Computed values

With r2SCAN+rVV10, we obtain for RuGaGe (space group F-43m) a formation energy per atom of -0.1 eV atom⁻¹.